Relaxed structures from a DFT study of these cases:
- an N vacancy with added F near the interface of pseudomorphic Al0.25Ga0.75N on GaN(0001)
- an N vacancy near the interface of pseudomorphic Al0.25Ga0.75N on GaN(0001)

They can include metastable forms and reference structures, such as a clean host or a free molecule. Learned potentials proposed many of the starting structures, and made any amorphous part.

A periodic cell (Al20FGa140N160, charge +4, net moment 1 μB), relaxed in HSE06:
321
Lattice="12.7344 0 0 0 11.0283 0 0 0 25.7721" pbc="T T T"
N 0.001 1.836 0.715
N 3.184 1.834 0.674
N 6.37 1.836 0.716
N 9.549 1.833 0.667
N 1.591 4.59 0.714
N 4.777 4.589 0.723
N 7.959 4.589 0.721
N 11.147 4.588 0.721
N 0.002 7.349 0.674
N 6.37 7.341 0.694
N 9.553 7.343 0.737
N 3.185 7.352 0.719
N 1.596 10.104 0.718
N 4.771 10.107 0.735
N 7.962 10.108 0.693
N 11.147 10.107 0.731
Ga 1.597 0.918 1.347
Ga 7.966 0.916 1.347
Ga 3.181 3.667 1.349
Ga 9.553 3.666 1.349
Ga 1.588 6.431 1.345
Ga 6.371 9.181 1.346
Ga 4.769 0.922 1.355
Ga 11.141 0.922 1.351
Ga 0.005 3.671 1.359
Ga 6.368 3.674 1.363
Ga 4.776 6.43 1.357
Ga 7.956 6.426 1.364
Ga 11.156 6.429 1.355
Ga 0.006 9.178 1.353
Ga 3.18 9.184 1.368
Ga 9.552 9.188 1.356
N 1.594 0.918 3.298
N 4.775 0.919 3.302
N 7.961 0.916 3.296
N 11.14 0.919 3.3
N 0.001 3.673 3.306
N 3.184 3.671 3.299
N 6.368 3.672 3.308
N 9.55 3.67 3.299
N 1.591 6.431 3.297
N 4.776 6.431 3.304
N 7.957 6.429 3.309
N 11.146 6.431 3.303
N 0.001 9.185 3.302
N 3.184 9.188 3.311
N 6.37 9.187 3.297
N 9.549 9.189 3.303
Ga 3.181 1.836 3.942
Ga 6.367 1.834 3.94
Ga 9.549 1.835 3.943
Ga 12.733 1.835 3.938
Ga 1.591 4.594 3.936
Ga 4.773 4.592 3.94
Ga 7.959 4.591 3.943
Ga 11.141 4.591 3.938
Ga 0 7.349 3.942
Ga 3.181 7.348 3.94
Ga 6.365 7.351 3.943
Ga 9.551 7.35 3.939
Ga 1.589 10.108 3.94
Ga 4.776 10.108 3.938
Ga 7.957 10.108 3.941
Ga 11.141 10.108 3.937
N 0.001 1.836 5.889
N 3.186 1.836 5.891
N 6.371 1.835 5.892
N 9.551 1.835 5.893
N 1.594 4.594 5.887
N 4.778 4.593 5.891
N 7.961 4.593 5.894
N 11.143 4.593 5.89
N 0.002 7.35 5.891
N 3.185 7.35 5.891
N 6.369 7.353 5.893
N 9.553 7.352 5.891
N 1.593 10.108 5.89
N 4.779 10.108 5.891
N 7.961 10.109 5.892
N 11.143 10.108 5.889
Ga 1.597 0.917 6.527
Ga 4.782 0.917 6.53
Ga 7.964 0.917 6.533
Ga 11.148 0.917 6.53
Ga 0.006 3.674 6.527
Ga 3.188 3.675 6.527
Ga 6.372 3.673 6.531
Ga 9.556 3.673 6.531
Ga 1.597 6.431 6.528
Ga 4.78 6.431 6.528
Ga 7.965 6.432 6.528
Ga 11.148 6.431 6.527
Ga 0.005 9.189 6.527
Ga 3.189 9.189 6.527
Ga 6.373 9.19 6.532
Ga 9.556 9.189 6.531
N 1.593 0.919 8.476
N 4.779 0.92 8.483
N 7.961 0.918 8.487
N 11.143 0.919 8.482
N 0.003 3.677 8.478
N 3.185 3.677 8.476
N 6.368 3.674 8.485
N 9.553 3.674 8.482
N 1.594 6.433 8.476
N 4.777 6.434 8.478
N 7.961 6.434 8.479
N 11.144 6.433 8.477
N 0.002 9.191 8.477
N 3.186 9.191 8.48
N 6.371 9.192 8.485
N 9.551 9.191 8.486
Ga 0.002 1.839 9.11
Ga 3.181 1.84 9.108
Ga 6.368 1.837 9.119
Ga 9.551 1.838 9.117
Ga 1.593 4.597 9.113
Ga 4.772 4.597 9.111
Ga 7.96 4.597 9.11
Ga 11.144 4.597 9.111
Ga 0.001 7.352 9.109
Ga 3.182 7.351 9.112
Ga 6.366 7.352 9.111
Ga 9.552 7.351 9.113
Ga 1.59 10.111 9.111
Ga 4.775 10.11 9.113
Ga 7.958 10.111 9.121
Ga 11.145 10.109 9.113
N 0.005 1.839 11.065
N 3.183 1.841 11.061
N 6.371 1.836 11.085
N 9.551 1.839 11.079
N 1.596 4.598 11.067
N 4.772 4.598 11.066
N 7.963 4.6 11.066
N 11.145 4.599 11.065
N 0.004 7.353 11.06
N 3.183 7.351 11.066
N 6.367 7.353 11.066
N 9.554 7.351 11.071
N 1.591 10.114 11.065
N 4.778 10.111 11.071
N 7.959 10.114 11.089
N 11.148 10.11 11.07
Ga 1.596 0.921 11.697
Ga 4.766 0.921 11.687
Ga 7.964 0.923 11.705
Ga 11.153 0.92 11.688
Ga 0.005 3.678 11.686
Ga 3.183 3.676 11.698
Ga 6.367 3.688 11.678
Ga 9.556 3.686 11.689
Ga 1.592 6.434 11.698
Ga 4.773 6.435 11.695
Ga 7.96 6.436 11.693
Ga 11.153 6.435 11.694
Ga 0.007 9.187 11.694
Ga 3.18 9.189 11.682
Ga 6.362 9.185 11.693
Ga 9.56 9.187 11.684
N 0.005 3.679 13.638
N 6.366 3.693 13.635
N 3.18 9.191 13.634
N 1.624 0.937 13.662
N 4.734 0.939 13.657
N 7.991 0.939 13.726
N 11.129 0.938 13.653
N 3.183 3.643 13.663
N 9.557 3.659 13.655
N 1.564 6.452 13.662
N 4.8 6.453 13.66
N 7.931 6.452 13.658
N 11.181 6.454 13.659
N 0.006 9.156 13.659
N 6.361 9.153 13.675
N 9.56 9.187 13.651
Ga 6.325 1.868 14.217
Al 9.597 1.866 14.212
Al 6.364 7.336 14.241
Ga 7.962 10.073 14.223
Ga 0.013 1.846 14.265
Al 3.174 1.845 14.254
Ga 1.592 4.6 14.269
Ga 4.766 4.603 14.264
Ga 7.962 4.601 14.261
Ga 11.158 4.603 14.263
Ga 9.56 7.337 14.255
Al 0.007 7.356 14.254
Ga 3.179 7.357 14.266
Ga 1.593 10.111 14.266
Ga 4.756 10.113 14.25
Ga 11.161 10.114 14.253
N 9.588 1.864 16.136
N 6.367 7.336 16.144
N 3.185 1.841 16.159
N 0.005 1.878 16.231
N 6.351 1.888 16.228
N 1.565 4.582 16.233
N 4.802 4.579 16.232
N 7.931 4.581 16.232
N 11.183 4.582 16.229
N 0.006 7.359 16.157
N 3.183 7.394 16.231
N 9.557 7.375 16.221
N 1.622 10.097 16.232
N 4.729 10.103 16.22
N 11.13 10.102 16.22
N 7.988 10.087 16.299
Ga 7.973 0.955 16.408
Ga 1.597 0.923 16.821
Ga 4.752 0.923 16.809
Ga 11.162 0.921 16.817
Al 0.009 3.68 16.823
Ga 3.178 3.672 16.825
Al 6.365 3.701 16.809
Ga 9.562 3.701 16.815
Ga 1.587 6.439 16.828
Ga 4.767 6.435 16.815
Ga 7.957 6.441 16.822
Ga 11.167 6.437 16.819
Ga 0.013 9.182 16.827
Al 3.17 9.191 16.824
Ga 6.304 9.151 16.755
Al 9.608 9.165 16.768
F 8.167 1.111 18.719
N 0.005 3.673 18.722
N 6.366 3.715 18.716
N 6.317 9.131 18.742
N 3.185 9.201 18.726
N 9.606 9.167 18.681
N 1.617 0.932 18.786
N 4.737 0.933 18.791
N 11.113 0.935 18.79
N 3.185 3.634 18.794
N 9.559 3.675 18.781
N 1.562 6.454 18.793
N 4.793 6.467 18.78
N 7.929 6.467 18.796
N 11.191 6.46 18.784
N 0 9.159 18.795
Ga 7.963 9.924 19.029
Al 3.136 1.841 19.4
Ga 0.021 1.852 19.402
Al 9.704 1.95 19.422
Ga 1.584 4.598 19.401
Ga 4.736 4.641 19.395
Ga 7.963 4.613 19.413
Ga 11.184 4.616 19.393
Al 6.348 7.318 19.397
Ga 9.577 7.317 19.406
Al 0.012 7.358 19.399
Ga 3.169 7.37 19.4
Ga 1.595 10.107 19.398
Ga 4.746 10.102 19.415
Ga 11.163 10.111 19.414
Ga 6.077 2.041 19.496
N 7.931 10.665 20.83
N 3.184 1.826 21.287
N 9.592 1.916 21.274
N 4.777 4.582 21.349
N 11.208 4.575 21.348
N 6.338 7.292 21.287
N 0.011 7.357 21.291
N 12.732 1.863 21.357
N 6.305 1.966 21.368
N 1.562 4.571 21.357
N 7.926 4.581 21.365
N 9.591 7.32 21.362
N 3.177 7.397 21.359
N 1.622 10.097 21.355
N 4.742 10.085 21.369
N 11.103 10.082 21.368
N 7.992 9.656 21.591
Ga 1.594 0.919 21.981
Ga 4.737 0.914 22.014
Ga 11.147 0.919 21.994
Ga 7.964 1.26 22.003
Al 0.015 3.663 21.975
Ga 3.168 3.656 21.978
Ga 9.588 3.744 21.991
Al 6.335 3.764 22.004
Ga 1.586 6.43 21.976
Ga 4.733 6.408 21.987
Ga 7.955 6.433 21.992
Ga 11.205 6.401 21.987
Ga 0.029 9.177 21.981
Al 3.151 9.188 21.981
Ga 6.153 9.007 22.094
Al 9.745 9.022 22.087
N 1.627 0.934 23.928
N 4.741 0.933 23.941
N 7.991 0.943 23.883
N 11.107 0.933 23.93
N 3.184 3.63 23.926
N 9.553 3.638 23.928
N 0.003 3.668 23.863
N 6.365 3.681 23.875
N 1.56 6.448 23.926
N 4.806 6.446 23.932
N 11.185 6.442 23.934
N 7.926 6.452 23.936
N 0.004 9.147 23.928
N 3.184 9.188 23.866
N 9.583 9.163 23.918
N 6.341 9.128 23.979
Ga 0.006 1.842 24.544
Ga 1.587 4.589 24.54
Ga 3.178 7.354 24.548
Ga 1.597 10.105 24.548
Ga 7.969 10.093 24.52
Al 3.175 1.839 24.557
Ga 6.353 1.849 24.557
Al 9.563 1.841 24.556
Ga 4.767 4.588 24.556
Ga 7.957 4.59 24.555
Ga 11.162 4.584 24.553
Al 0.008 7.347 24.555
Al 6.363 7.32 24.588
Ga 9.561 7.321 24.58
Ga 4.747 10.108 24.58
Ga 11.164 10.109 24.572
